Calculated properties

Within HISS, low-density a-InGaZnO₄ (5.24 g/cm³) with interstitial H (168-atom model no. 3, EF = E_CBM, chemical potential from ½H₂) (remark: a learned potential made the glass; not checked against measurements) is found to have a defect formation energy at the lowest-energy site, q = +1 of -0.88 eV, a defect formation energy at the lowest-energy site (q = -1, only the hydride counted for q = -1) of -0.02 eV and a minimum formation energy across sites in the -1 charge state (O–H configuration with two electrons trapped nearby) of -1.06 eV.